Computed values

thortveitite-type indium disilicate, (110) facet, 10.4 Å film; DFT (PBEsol); ionization energy 7.32 eV
Si₂CGe (P3m1), (112̄0) facet, 3.5 Å film; optB88-vdW; electron affinity 4.68 eV
Zr2TiS3Se3 (P3m1); PBE+D3(BJ); lattice constant a 3.621 Å; lattice constant c 17.39 Å
In₅As₃Sb₂ (I4̄m2), (100) facet, 8.9 Å film; r2SCAN meta-GGA; electron affinity 3.94 eV
Ti₃SeS₂ (P6̄m2), Mn_Ti defect (next to 3 S and 3 Se), 1 in 12; DFT (PBE); lattice constant a 3.322 Å; lattice constant c 9.844 Å; mean distance from the doped site to its 6 nearest neighbours 2.560 Å; change in volume per atom 0.206 %
CoRh (R3̄m), (112̄0) facet, 7.8 Å film; r2SCAN meta-GGA (remark: doubtful: it includes the strain energy of another functional's geometry); surface energy 2.31 J/m2
Ag₂Au (P3̄m1), (101̄1) facet, 4.8 Å film; DFT (PBEsol); density of states within about 0.2 eV of the Fermi level 0.296 states/eV per atom
Ni2GeSi (Pmn21), (100) surface, 10.2 Å film; DFT (PBE); surface energy 1.59 J/m2